Mn3Pb3Se5Te (No. 156)
functional: SevenNet-l3i5 (machine-learned potential)
remark: without LO-TO splitting
top zone-centre optical mode: 176 cm-1

Tl2TeCl4I2 (No. 87)
functional: vdW-DF3-opt1
remark: without LO-TO splitting
top zone-centre optical mode: 258 cm-1